| Crystal | System | Theory | Remark | Result |
|---|---|---|---|---|
| chromium–molybdenum neutral-atom pair in isolation | zero of energy at infinitely separated atoms, lowest electronic state obtained | scalar-relativistic MP2 | not checked against measurements | interaction energy (0.3 Å apart) 6827.4 eV; interaction energy (0.35 Å apart) 4548.0 eV; interaction energy (0.4 Å apart) 3163.5 eV; interaction energy (0.45 Å apart) 2271.5 eV; interaction energy (0.6 Å apart) 940.8 eV; interaction energy (0.7 Å apart) 523.7 eV |
| gas-phase dissociative electron attachment e⁻ + AlH(OMe) → AlH⁻ + OCH3 | - | r2SCAN-D4//ωB97X-D3(BJ) | not checked against measurements | thermochemical threshold energy at 0 K 3.14 eV |
| NH2 adsorbed on bare Si(100), with buckled dimers (p(2×2)) | coverage 0.85 per nm², intact | HSE06-D3//r2SCAN+rVV10 | the same calculation in r2SCAN+rVV10 missed its lab check | adsorption energy (negative if bound) -3.72 eV |
| reaction H2* → 2 H* on Ni/Si-terminated NiSi(111) precovered with 5.2 H per nm² | in-plane cell area 1.16 nm² | harmonic transition-state theory on optB88-vdW//rev-vdW-DF2 | the same calculation in rev-vdW-DF2 missed its lab check on clean surfaces' barriers; the layer rearranges into a higher form than its reference, and a lower one may exist; the search may have missed a lower arrangement of the layer | log10 of the forward rate constant in s⁻¹ (200 °C) 7.0; log10 of the forward rate constant in s⁻¹ (300 °C) 8.1; log10 of the forward rate constant in s⁻¹ (400 °C) 8.9; log10 of the backward rate constant in s⁻¹ (300 °C, per site at unit coverages) 8.4; log10 of the reaction probability per collision from the gas (300 °C, if the layer doesn't block it) -7.1 |